Simulation summary

1. Rh$_2$(TeO$_3$)$_3$ (P6$_3$/m): DFT (r2SCAN) mass per unit volume 4.53 g/cm³, formation energy with respect to competing phases 21 meV per atom, crystal binding energy relative to isolated atoms 4.07 eV per atom
2. K2Li13CuSi4O16 (C2/m): DFT (r2SCAN) mass per unit volume 2.64 g/cm³, formation energy with respect to competing phases 27 meV per atom, crystal binding energy relative to isolated atoms 4.94 eV per atom
3. BaAc$_2$O$_4$ (Cmcm): DFT (r2SCAN) mass per unit volume 7.79 g/cm³, formation energy with respect to competing phases 57 meV per atom, crystal binding energy relative to isolated atoms 6.21 eV per atom
4. TaIn (P4/nmm), no spin: DFT (r2SCAN) mass per unit volume 12.01 g/cm³, crystal binding energy relative to isolated atoms 4.95 eV per atom, DOS at E$_F$ 0.687 per eV per atom